Within r²SCAN+D3(BJ), phosphorus at the sulfur position (P_S) (site 4 of 4) in TaW3S8 (No. 44) (1 in 16) is found to have a substitution energy E_sub of 2.1 eV.

Within rev-vdW-DF2, TiAl3-type Pd3In is found to have a density of states N(E) averaged over approximately EF ± 0.4 eV of 0.589 states/eV per atom.